DFT results

According to SevenNet-l3i5 (machine-learned potential), RbKLiTiOF5 (space group Imm2) has a G_VRH of 17.07 GPa, a VRH-averaged elastic modulus E of 45.00 GPa, a Poisson's ratio (Voigt–Reuss–Hill average) of 0.318, a polycrystalline longitudinal sound velocity of 4.361 km s⁻¹, a polycrystalline transverse sound velocity of 2.253 km s⁻¹ and a Debye temperature (elastic) of 309.1 K.
According to SevenNet-l3i5 (machine-learned potential), NaScGeO4 (space group I-4) has a G_VRH of 17.79 GPa, a VRH-averaged elastic modulus E of 46.29 GPa, a single-crystal elastic constant C11 of 53.01 GPa, a single-crystal elastic constant C12 of 24.38 GPa, a single-crystal elastic constant C13 of 34.17 GPa and a single-crystal elastic constant C33 of 62.74 GPa.